trigonal GST427
functional: HSE06
calculated band gap: 0.5 eV

triclinic InPuSn2Br8 [P-1]
functional: r2SCAN+U
calculated band gap: 1.3 eV

monoclinic C4H6BCrF5N2 [C2/c]
functional: HSE06
calculated band gap: 4.3 eV

orthorhombic CaZnOSe [Pnma]
functional: HSE06
calculated band gap: 3.2 eV

monoclinic Tl2SrUS4 [P2/m]
functional: r2SCAN+rVV10
calculated band gap: 0.5 eV

orthorhombic C4H7ClN2Na2O4S [Imma]
functional: HSE06
calculated band gap: 3.9 eV

triclinic C9H12O4 [P1]
functional: r2SCAN+rVV10
calculated band gap: 3.4 eV

tetragonal LaBiCu2O2S2 [P4mm]
functional: HSE06
calculated band gap: 1.4 eV

rhombohedral Sn3P4 [R-3m]
functional: HSE06
calculated band gap: 0.0 eV

trigonal RbLiSeCl6 [P312]
functional: HSE06
calculated band gap: 3.9 eV

hexagonal La2Ge [P-62m]
functional: r2SCAN
calculated band gap: 0.0 eV

triclinic Ba2YbWO6 [P-1]
functional: HSE06
calculated band gap: 0.6 eV